First-principles data

FeCoSn2Si2 [C2] was studied in hybrid DFT (HSE06), where its transverse elastic wave velocity in the polycrystal equals 3.280 km/s and its Debye temperature from elastic constants equals 443.2 K.
Ag2AuHf3Zn6 [No. 71] was studied in PET-OMat-S (machine-learned potential), where its transverse elastic wave velocity in the polycrystal equals 1.772 km/s and its Debye temperature from elastic constants equals 231.9 K.
BrCl3F4KRb3 [No. 38] was studied in SevenNet-l3i5 (machine-learned potential), where its transverse elastic wave velocity in the polycrystal equals 1.440 km/s and its Debye temperature from elastic constants equals 161.3 K.
Within DFT (PBEsol), InAl2P2N [Imm2] is found to have a transverse elastic wave velocity in the polycrystal of 3.626 km/s and a Debye temperature from elastic constants of 457.9 K.
Within MACE-MPA-0 (machine-learned potential), Ga3Ge4Mn4Zn [No. 38] is found to have a transverse elastic wave velocity in the polycrystal of 2.614 km/s and a Debye temperature from elastic constants of 351.2 K.
Within DFT (PBEsol), AgCuSSe3SiSr [No. 1] is found to have a transverse elastic wave velocity in the polycrystal of 1.842 km/s and a Debye temperature from elastic constants of 218.0 K.
Within DFT (PBEsol), BaIn2LaZn2 [No. 164] is found to have a transverse elastic wave velocity in the polycrystal of 2.107 km/s and a Debye temperature from elastic constants of 230.2 K.
Within DFT-LDA, ordered In0.2Al0.8As0.8Sb0.2 [No. 160] is found to have a transverse elastic wave velocity in the polycrystal of 2.892 km/s and a Debye temperature from elastic constants of 329.8 K.
Within PET-OMat-S (machine-learned potential), AgAlGaLiS4 [No. 82] is found to have a transverse elastic wave velocity in the polycrystal of 2.619 km/s and a Debye temperature from elastic constants of 316.8 K.
Hf3Zr3As3P2N [Cm] was studied in PET-OMAD-S (machine-learned potential), where its transverse elastic wave velocity in the polycrystal equals 3.108 km/s and its Debye temperature from elastic constants equals 395.2 K.
Within DFT (PBEsol), BaO3 [Aea2] is found to have a transverse elastic wave velocity in the polycrystal of 1.952 km/s and a Debye temperature from elastic constants of 257.5 K.
SbAsP6 [R3] was studied in DFT (PBEsol), where its transverse elastic wave velocity in the polycrystal equals 2.109 km/s and its Debye temperature from elastic constants equals 256.1 K.